Sc2InAlN4 (space group P2/m), -3% biaxial strain in the (010) plane by WC -> calculated smallest direct gap 1.321 eV
hexagonal HfC (hafnium carbide) (space group P63mc) by PBE0@PBE -> calculated smallest direct gap 1.902 eV